{"compound": "Ag2SiSe3 (100) surface", "space_group": "Cmc21, no. 36", "system": "18.0-Å-thick slab", "method": "PBEsol", "surface energy per unit area [J/m^2]": 0.11}
{"compound": "TaO2", "space_group": "P21/c", "system": "(001) surface, 10.1 Å film", "method": "r2SCAN", "surface energy per unit area [J/m^2]": 1.05}
{"compound": "MgBi2O4 (010) surface", "space_group": "C2/m, no. 12", "system": "8.4-Å-thick slab", "method": "PBEsol+D3(BJ)", "remark": "doubtful: it includes the strain energy of another functional's geometry", "surface energy per unit area [J/m^2]": 1.45}
{"compound": "Co2Ni2GeSi3", "space_group": "Fmm2", "system": "(110) surface, 4.4 Å film", "method": "PBEsol", "surface energy per unit area [J/m^2]": 1.39}
{"compound": "WRhPt (110) surface", "space_group": "Imm2, no. 44", "system": "8.9-Å-thick slab", "method": "BLYP", "remark": "doubtful: it includes the strain energy of another functional's geometry", "surface energy per unit area [J/m^2]": 1.71}
{"compound": "LaNi2Si2 (100) surface", "space_group": "P4/nmm, no. 129", "system": "8.1-Å-thick slab", "method": "PBEsol", "surface energy per unit area [J/m^2]": 1.53}
{"compound": "FeF2 (001) surface", "space_group": "Pbcn, no. 60", "system": "9.8-Å-thick slab", "method": "PBEsol", "remark": "not the ground state; doubtful: the cells may differ in a second way, such as a distortion that only some of them made, so their differences needn't come from the stated change", "surface energy per unit area [J/m^2]": 0.31}
{"compound": "LaIrAl3", "space_group": "I4mm", "system": "(100) surface, 4.3 Å film", "method": "PBEsol", "surface energy per unit area [J/m^2]": 1.41}
{"compound": "Mo2Rh2Pt5", "space_group": "C2/m", "system": "(001) surface, 15.6 Å film", "method": "HSE12s", "remark": "doubtful: it includes the strain energy of another functional's geometry", "surface energy per unit area [J/m^2]": 3.12}
{"compound": "ZrS2 (100) surface", "space_group": "P21/m, no. 11", "system": "19.2-Å-thick slab", "method": "optB88-vdW", "remark": "doubtful: it includes the strain energy of another functional's geometry", "surface energy per unit area [J/m^2]": 0.45}
{"compound": "Fe5PtPdNi3 (010) surface", "space_group": "Amm2, no. 38", "system": "5.4-Å-thick slab", "method": "SOGGA", "remark": "doubtful: it includes the strain energy of another functional's geometry", "surface energy per unit area [J/m^2]": 2.70}
{"compound": "RbMgRhCl6", "space_group": "P312", "system": "(11-20) surface, 9.4 Å film", "method": "HISS", "remark": "doubtful: it includes the strain energy of another functional's geometry", "surface energy per unit area [J/m^2]": 0.35}